Calculated properties

bare rutile GeO2(110), etch step Br2(g) → Br (on 1 Ge) + Br (on 1 O) (Br2 breaking its Br-Br bond), 1.07 nm² cell / transition-state theory on RPBE//r2SCAN+rVV10 (remark: not checked against measurements; may be too low, as electrons may enter the slab's coarsely sampled conduction band; sensitive to the slab's thickness) / base-10 logarithm of the reaction rate in s⁻¹ per unoccupied site, starting from the gaseous reactant at 1 Torr and 250 °C -13.2 / base-10 logarithm of the reaction rate in s⁻¹ per unoccupied site, starting from the gaseous reactant at 1 Torr and 600 °C -7.2
gaseous TiCl4(NH3), name: amminetetrachlorotitanium / CCSD(T)//ωB97X-D3(BJ) (remark: not checked against measurements; a large triples correction) / EA (vertical) 2.03 eV / EA_ad 2.52 eV / vertical photodetachment energy of the anion 2.94 eV
polar Pca2₁ phase of Hf$_{0.75}$Zr$_{0.25}$O$_{2}$ with 3.12 cat.% Mg and compensating vacancies on 1.56% of O sites, fully relaxed, single Hf$_{23}$Zr$_{8}$MgO$_{63}$ SQS / r2SCAN+rVV10 / mean static dielectric constant at fixed strain 21.7 / static dielectric constant along the long a axis at fixed strain 19.1 / static dielectric constant along b at fixed strain 23.1 / polar-axis (c) static dielectric constant, strain-clamped 23.0
(101) surface of α-cristobalite SiO$_{2}$ with 4.9 Q³ silanols/nm², band of the C-O stretch of CO bonded to Ru (the lower in wavenumber of 2 such; one mode per cell) at the reacting site after the step Ru(chd)(CO)3 → Ru(chd)(CO)2* + CO (chd = 1,3-cyclohexadiene), 1.6 nm² per periodic cell / r2SCAN+rVV10 (remark: such values missed their lab check in r2SCAN+rVV10; the product may have lower forms) / harmonic normal-mode frequency 1928 cm^-1 / harmonic wavenumber after deuteration (H → D) 1927 cm^-1
interstitial O near the a-HfO$_{2}$/a-InGaZn$_{4}$O$_{7}$ interface, distance to interface 1 = 0.5 Å, in a-InGaZn$_{4}$O$_{7}$, CN(O) = 2 at q = +2, CN(Hf) = 2 and CN(Zn) = 1 at q = -2 / HSE (remark: one site in one model; includes a wider rearrangement of the stack; the defect moves or rebonds away from this site; this method missed its lab check) / thermodynamic transition level ε(0/-2) relative to the valence band maximum of amorphous InGaZn$_{4}$O$_{7}$ 1.95 eV / E$_{C}$ − E$_{t}$ (0/-2, a-InGaZn$_{4}$O$_{7}$) 0.52 eV / thermodynamic transition level ε(0/-2) relative to the valence band maximum of amorphous HfO$_{2}$ 1.69 eV / E$_{C}$ − E$_{t}$ (0/-2, a-HfO$_{2}$) 3.87 eV
adsorbed N$_{2}$O on clean AlN(10$\bar{1}$0), associative (non-dissociative) adsorption at 1.08 nm⁻² / RPBE-D3//r2SCAN+rVV10 (remark: not checked against measurements) / adsorption energy, negative when adsorption is favourable -1.35 eV
monoclinic HfO$_{2}$, tungsten-vacancy pair (W$_{Hf}$–V$_{Hf}$), μ$_{tot}$(q = -2) = 0 μB, μ$_{tot}$(q = -3) = 1 μB / HSE06 + one-dimensional multiphonon theory (remark: such values missed their lab check badly, and real capture can be far faster) / direct nonradiative multiphonon electron capture cross section at room temperature, initial charge state -2 4.9e-21 cm² / direct nonradiative multiphonon electron capture cross section at T = 150 K, initial charge state -2 1.7e-22 cm² / direct nonradiative multiphonon electron capture cross section at T = 450 K, initial charge state -2 3.5e-20 cm² / electron capture coefficient C$_{n}$ at room temperature by direct multiphonon capture, initial charge state -2 4.6e-14 cm³/s / E$_{a}$ of the electron capture cross section around 300 K, defect initially in charge state -2 0.13 eV
(0001) surface of β-Si$_{3}$N$_{4}$ bearing 6.0 NH$_{2}$ and 6.0 NH per square nanometer, band of the bend of NH bonded to two Si (3 modes per cell) at the reacting site before the step N-H* + HfCl4 → N-HfCl3* + HCl, 1.5 nm² per periodic cell / r2SCAN+rVV10 (remark: such values missed their lab check in r2SCAN+rVV10) / intensity-weighted mean harmonic frequency 1214 cm^-1 / harmonic wavenumber after deuteration (H → D) 1024 cm^-1